First-principles data

(La, Nb) co-doped monoclinic ZrO2 (P21/c) with 12.5% La and 12.5% Nb on the cation sites, stress-free, Zr24La4Nb4O64 SQS supercell, one configuration by LDA → tr(ε^S)/3 (static, relative) 22.7, lowest principal low-frequency permittivity at constant strain, electronic plus ionic 17.9, intermediate principal static dielectric constant at constant strain 23.8, maximum principal static dielectric constant, strain-clamped 26.5
gas-phase MnOCl2 fragmenting into MnOCl and atomic chlorine by CCSD(T)//ωB97X-D3(BJ) (remark: not checked against measurements; some of this molecule's thresholds have a large triples correction; spin-contaminated) → bond dissociation energy at 0 K 2.94 eV
amorphous SiO2 network, reaction Si-O + HF → Si-F + H-O of one molecule with one Si-O bond, for one 1.63 Å Si–O bond chosen for its low-energy transition state, attacked Si coordinated by 4 O, leaving O by 2 Si, Si–O–Si angle 125° by transition-state theory on r²SCAN+rVV10 (remark: not checked against measurements; a learned potential made the glass; may be several orders of magnitude too high; no tunnelling or back reaction) → log10(k/s⁻¹) at 25 °C, with the molecule already next to the bond -2.0, common logarithm of the rate per bond in s⁻¹ at sorption equilibrium with 1 bar of gas at 25 °C -2.1
a shorted capacitor of wurtzite AlN (0001) between B-ended ZrB2(0001) electrodes, 8 cation planes thick, AlB2-type ZrB2 strained to fit the film, abrupt single-domain model by self-consistent HSE06 on r²SCAN+rVV10 geometries (remark: the same calculation in HSE06 missed its lab check; a hybrid is unreliable in the metal) → electron Schottky barrier height with polarization pointing away from the interface 2.38 eV, n-type SBH (polarization into the interface) 3.72 eV, φBp at the interface where P points from the electrode into the film 3.34 eV, φBp at the interface where P points from the film into the electrode 2.00 eV
H-covered Si(001)-2×1, reaction H(g) + H* → H2(g) (abstraction by a radical) at a surface Ge atom next to Ge, 2.36 nm² cell by HSE06-D3(BJ)//r²SCAN+rVV10 (remark: not checked against measurements) → E_rxn (separated products vs. separated reactants) -1.36 eV, reaction energy to the adsorbed product state, referenced to the separated reactants, before desorption -1.40 eV, E_des of the gaseous product 0.04 eV
a regular In-O bond near the interface of amorphous HfO2 on amorphous InGaZn4O7, 0.7 Å into the amorphous InGaZn4O7 from interface 2, total charge 0, reaction: In-O + H2 → In-H + H-O by r²SCAN+rVV10 (remark: one path at one site in one model; not checked against measurements) → EIS − E(site⁰) − E(H2, gas) -0.02 eV, ETS relative to neutral site + H2(g) 1.43 eV, relative energy of the final state (zero: separated neutral site and H2 gas molecule) 0.14 eV
amorphous Si3N4 with 4.3 NH2 and 4.3 NH per nm², reaction N-H* + MoCp2H2 → N-MoH2(C5H5)* + CpH (MoCp2H2 = bis(cyclopentadienyl)dihydridomolybdenum) at a full inhibitor layer of acetylacetone (enol) (bound by Hacac + NH2* → C5H7O2* + NH3; 3.4 per nm²), 1.16 nm² cell, gas at 10 Pa by transition-state theory on rev-vdW-DF2//r²SCAN+rVV10 (remark: not checked against measurements; a structure isn't fully relaxed; from a constrained structure, not a true saddle; its edge-sharing tetrahedra may be unusually reactive; one patch of a glass that a learned potential made; the slab has a lower form; with estimated vibrations) → log10(k/s⁻¹) from the adsorbed state at 250 °C -62.6
the reaction SiClOC(CH3)(CHC(CH3)(O))* → acac* + SiCl* on Ni/Si-terminated NiSi(111), acac: acetylacetonate by optB88-vdW//rev-vdW-DF2 (remark: not checked against measurements) → reaction energy relative to isolated adsorbed species, without coadsorbate interactions -0.43 eV
the gas-phase ion-pair formation e⁻ + Ir(CO)3(NO) → Ir(CO)3⁻ + NO⁺ + e⁻ by B2GP-PLYP-D3(BJ)//ωB97X-D3(BJ) (remark: not checked against measurements) → thermochemical threshold Eth(0 K) 9.07 eV
rutile MgF2, Mg-site Sb by DD-RSH-CAM → dNN(Sb–F) at q = +3 1.85 Å, off-centre displacement of the Sb atom at charge +3 0.01 Å, dNN(Sb–F) at q = +1 2.05 Å, off-centre displacement of the Sb atom at charge +1 0.21 Å, dNN(Sb–F) at q = 0 2.18 Å, off-centre displacement of the Sb atom at charge 0 0.01 Å
amorphous InZnO_x (In/Zn = 1/1), O atom (neighbours Zn at 2.02 Å (which has 4 O), In at 2.08 Å (5 O), In at 2.12 Å (5 O), In at 2.32 Å (6 O); 2.94 Å from the defect) at an O vacancy holding one H (charge +1; as H on metal; the missing O was bonded to 4 In; nearest metals In at 2.1 Å, In at 2.2 Å, In at 2.8 Å, Zn at 3.2 Å and In at 3.2 Å) by HSE06 on r²SCAN geometries (remark: such values missed their lab check; a learned potential made the glass; includes a lasting rearrangement of the glass) → ¹⁷O C_Q -2.52 MHz, asymmetry ηQ of the quadrupole coupling tensor 0.55
BPSG with an atomic ratio B:P:Si = 3:2:14 (modeled as Si28B6P4O75), reaction P=O + NH3 → P(NH2)-OH of one molecule with one P=O bond, at a 1.45 Å bond chosen as representative, where the P under attack has four O neighbors at 1.45, 1.56, 1.56 and 1.58 Å and the O of the double bond is bonded to 1 P by PBE0-D3(BJ) on r²SCAN+rVV10 geometries (remark: the glass is a bond-switching model) → theoretical E_LUMO − E_HOMO at Γ for the starting cell without the molecule 7.63 eV, theoretical Γ-point band gap of the supercell in the pre-reaction complex 7.78 eV, theoretical Γ-point band gap of the cell at the transition state 6.79 eV, theoretical supercell band gap at Γ in the product state 6.54 eV
Cu2O(100) with a bridging OH density of 5.6 nm⁻², as a model of the native oxide on Cu, pyridine adsorbed, at a gas pressure of 10 Pa, in a 1.43 nm² simulation cell by transition-state theory on optB88-vdW//r²SCAN+rVV10 (remark: not checked against measurements) → log10 θ_mol,eq (fractional, non-reactive) at 250 °C -5.4
HF2⁻-induced splitting of the Hf–O bond in a water-solvated hafnium silicate cluster (Hf(OH)3-OSi(OH)3), 3 extra explicit H2O, [etchant] = 1 M, incoming ligand coordinates to the metal first by B3LYP-D4/C-PCM (remark: this method missed its lab check; rough, as its top isn't a saddle; the metal has fewer neighbors than in many solids, so may react far more easily than its film; the metal may hold too few waters; ωB97M-V's barriers on metals are below measured ones; forms with a further bridge, which can be much lower, were left out) → free energy difference at 25 °C between the two points that fix the ωB97M-V barrier (upper minus lower) 52.9 kJ mol⁻¹
perfect crystal of fcc Ir, mode I loading normal to (113) at 0 K, fixed cross-section, no shear, slip suppressed by the minimum cell size, tension positive by PBEsol → tensile stress at 0% strain 0.2 GPa, tensile stress at 3% strain 18.5 GPa, tensile stress at 6% strain 32.2 GPa, tensile stress at 9% strain 42.0 GPa, tensile stress at 12% strain 48.7 GPa, tensile stress at 15% strain 52.4 GPa
CH3C(C)CHC(CH3)CHO on Ru(0001) by rev-vdW-DF2 → shortest C–Ru bond length between adsorbate and surface 1.98 Å, shortest O–Ru bond length between adsorbate and surface 2.14 Å, d_max(C-C) within the adsorbate 1.52 Å, C–O bond length in the adsorbate 1.35 Å
Ruddlesden-Popper Sr3Ti2O7, (001) film at +2% biaxial strain, space group Cmc21, the ideal Ruddlesden-Popper cell's axes a ≤ b, single domain at 0 K and fixed strain by LDA (remark: the same calculation in r2SCAN+rVV10 missed its lab check; functionals give different space groups; the cell is polar, so this may be a frozen ferroelectric's response) → lowest eigenvalue of ε(0) 22.9, intermediate principal static dielectric constant 120, ε_static (largest eigenvalue) 166
clean (0001)-oriented α-Al2O3 surface, F atom (bonded to W, and to Al of the surface; F-W 2.09 Å, F-surface Al 1.80 Å) of intact adsorbed WF6, θ = 0.73 nm⁻² by PBEsol ΔSCF on r²SCAN+rVV10 geometries (remark: not checked against measurements; partly dissociated, with a bond stretched by over 18%; at best metastable, as a reacted form is lower; a bond of the surface opens) → F 1s core-level shift with respect to W-bound F in gaseous WF6 -1.76 eV
amorphous GaZnO_x (Ga/Zn = 1/2), O atom (bonded to 4 Zn; 3.66 Å from the defect) at interstitial H (charge +1; as a hydroxyl; nearest metals Zn at 2.5 Å, Zn at 2.7 Å, Zn at 2.8 Å, Ga at 2.8 Å and Ga at 3.1 Å) by r2SCAN (remark: not checked against measurements; a learned potential made the glass; includes a lasting rearrangement of the glass; without the cell's charged background, about 0.2 eV higher per unit of positive charge; with the core hole its sign may differ) → initial-state ΔBE(O 1s) vs. the O mean in the defect-free film -0.37 eV, initial-state ΔBE(O 1s) vs. the same atom without the defect 0.11 eV
gaseous [FeCl2]2 by r²SCAN-D4//PBE0-D3(BJ) (remark: a ground state's spin is unsure) → energy of the nonet relative to the singlet 14.1 kJ/mol
clean (110) facet of W, reaction AlMe3 → C3H8Al* + H* (by C-H scission; AlMe3 = trimethylaluminium), 1.13 nm² of surface per supercell by r²SCAN+rVV10 (remark: this method missed its lab check on barriers; a lower path may exist) → barrier height measured from the adsorbed state 0.44 eV, ETS relative to the separated reactants -1.82 eV
dissociative ionization of gaseous CdI by electron impact to give Cd + I⁺ + 2 e⁻ by ωB97M-V//ωB97X-D3(BJ) (remark: not checked against measurements) → thermochemical threshold Eth(0 K) 11.32 eV
solid Sn(iPr-amd)2, molecular crystal, space group Pbca, Z = 8 by rev-vdW-DF2 → calculated density 1.391 g/cc, shortest unit-cell edge 12.505 Å, lattice constant along the cell axis of intermediate length 14.953 Å, maximum cell length 20.484 Å, lowest zone-centre optical phonon wavenumber 22 cm-1
amorphous SiOCN with 11% H (modelled as Si40O40N18C10H14), one NO molecule, at one cell's lowest site, centred 2.69 Å from the nearest atom of the undisturbed glass, closest contact N to H 2.44 Å by r²SCAN+rVV10 (remark: not checked against measurements; the glass is a bond-switching model; the search can miss sites where the gas takes an electron or reacts) → solution energy E_sol (gas-phase reference, negative = bound) -0.38 eV, change in zero-point energy on dissolution 0.02 eV